Simulation summary

GGA-PBEsol gives Cd3Zn3S2Se4 (P3m1) a θD from elastic constants of 229.4 K. r²SCAN gives TaLaSi (P4/nmm) a formation energy of -0.56 eV atom⁻¹. HSE gives LiNiBa2 (R3m) an electronic DOS in a window of about ±0.2 eV centered on the Fermi energy of 0.925 states/eV per atom and an average Fermi velocity of 2.832 10⁵ m/s. r²SCAN gives Hf3TaCN3 (P4/mmm) an average volume per atom of 11.5 A^3/atom. r2SCAN+SOC gives La4Mg3Ga (R-3m) a formation energy of -0.25 eV atom⁻¹. r2SCAN+rVV10 predicts that PbInTe (R-3m) has a lowest zone-center optical phonon frequency (negative if imaginary) of 17.09 cm^-1. LDA predicts that AgCo7 (Fm-3m) (on the lattice of Co7Cu) has a magnetic moment of 1.31 μ_B/atom. GGA-PBEsol predicts that AuCaSrAs (F-43m) has a hole effective mass (harmonic mean over directions) of 0.120 m₀, a G_VRH of 28.63 GPa, a Young's modulus E in the Hill approximation of 72.65 GPa, an elastic stiffness coefficient c11 of 111.2 GPa and an elastic stiffness coefficient c12 of 22.99 GPa.